Computed values

Calculations on ordered MgCdSi0.5Ge0.5O4 (space group Imm2) with MACE-MPA-0 (machine-learned potential) (remark: without LO-TO splitting) yield a maximum zone-center phonon frequency (no LO-TO splitting) of 763 cm⁻¹.
With r²SCAN, we obtain for TiAl3 (space group P4/mmm) a min. optical phonon freq. at Γ (imag. as negative) of 121.4 cm⁻¹.